Simulation summary

## Sr8Cu4Mn3O20 (space group P4/mmm)
r²SCAN+rVV10 results
density: 5.46 g/cm³
energy above competing phases: 129 meV/atom
cohesive energy: 5.03 eV/atom
states at Fermi level: 0.19 per eV per atom

## orthorhombic Ba2AgBS4 (space group Amm2, orthorhombic)
r²SCAN+rVV10 results
density: 4.36 g/cm³
energy above competing phases: 46 meV/atom
cohesive energy: 4.73 eV/atom

## tetragonal BiCdF6 (space group P42/m, tetragonal)
r2SCAN results
density: 6.77 g/cm³
energy above competing phases: 30 meV/atom
cohesive energy: 3.36 eV/atom
states at Fermi level: 0.18 per eV per atom

## KAgO2 (space group C2/m)
r2SCAN results
density: 4.57 g/cm³
energy above competing phases: 14 meV/atom
cohesive energy: 3.12 eV/atom

## monoclinic Eu4PBr5 (space group C2/m, monoclinic)
r²SCAN+rVV10 results
density: 5.26 g/cm³
energy above competing phases: 23 meV/atom
cohesive energy: 4.16 eV/atom
states at Fermi level: 0.05 per eV per atom

## monoclinic CoFeO2(OH)2 (space group Pm, monoclinic)
r²SCAN+rVV10 results
density: 4.98 g/cm³
energy above competing phases: 33 meV/atom
cohesive energy: 4.60 eV/atom

## BaSr2As2 (space group P-3m1)
r2SCAN results
density: 4.21 g/cm³
energy above competing phases: -18 meV/atom
cohesive energy: 3.63 eV/atom

## RaTi2OTe2 (space group P4/mmm)
r2SCAN results
density: 6.77 g/cm³
energy above competing phases: 162 meV/atom
cohesive energy: 4.75 eV/atom
states at Fermi level: 0.31 per eV per atom